When tetragonal hafnium tin oxide (HfSn3O8) (I-42m) is calculated with optB88-vdW, the calculated minimum direct band gap is 2.013 eV. When monoclinic indium gallium aluminum nitride (InGaAl2N4) (Cm) (+0.8% biaxial strain in the (001) plane) is calculated with DFT-PBE, the lattice parameter a is 12.04 Å, the length of lattice vector b is 3.278 Å, the lattice parameter c is 5.643 Å, the ρ_calc is 4.974 g/cm3, the mean nearest-neighbour distance is 1.951 Å and the distance from aluminum to the closest atom in its first coordination shell is 1.890 Å. When an atomically thin sheet of zinc aluminum sulfide (ZnAl2S4) is calculated with DFT-PBEsol, the density of states N(E) averaged over approximately E_F ± 0.2 eV is 0.153 states/eV per atom. We ran DFT-PBEsol on monoclinic AgLiH2O2 (Pm) (at 12 GPa) and found that its calculated energy band gap is 0.00 eV.